DFT results

compound; symmetry; system; functional; result; measured
ScInS3; R3m; -; r2SCAN+rVV10; B0 40 GPa; -
Bi2SnTe4; R-3m; -; vdW-DF-cx; E_f -0.2 eV/atom; formation enthalpy -170.5 kJ/mol (298 K, EMF)
NbAu3(213) surface; I4/mmm; -; r2SCAN+rVV10; surface energy σ 1.8 J/m²; -
chalcopyrite CdSiAs2; I-42d; (110) surface; r2SCAN+rVV10; E_vac − E_VBM 5.5 eV; -
KYTe2; R-3m; temperature: 300, mass of: K, mass: 133.0; Boltzmann equation in r2SCAN, with K's mass set to 133; "κl,avg (300 K, BTE, r2SCAN, mass of one element modified) 2.04 W m⁻¹ K⁻¹; r2SCAN Boltzmann-transport lattice thermal conductivity κl along the best-conducting direction at 300 K after mass substitution on one element 2.30 W m⁻¹ K⁻¹; r2SCAN BTE phonon thermal conductivity κph in the direction of poorest heat conduction at 300 K, with one element assigned a different mass 1.53 W m⁻¹ K⁻¹; lattice thermal conductivity anisotropy κ_max/κ_min at 300 K with one element's mass changed (BTE, r2SCAN) 1.50; isotopically pure average lattice thermal conductivity at 300 K (r2SCAN, BTE, one element's mass changed) 2.06 W m⁻¹ K⁻¹; r²SCAN BTE mode-averaged phonon linewidth normalized by frequency at 300 K with mass substitution on one element 1.84 %"; -
MgZnO2; R-3m; (10-14) surface; DFT (r2SCAN); surface energy σ 1.0 J/m²; -
Fe3Co4Ge; P4/mmm; -; OFR2; net magnetic moment μ 1.9 Bohr magnetons per atom; -
In3VO6; Ia-3; -; r2SCAN+U; "crystallographic density Dx 6.56 g cm⁻³; energy relative to competing phases 33 meV per atom"; -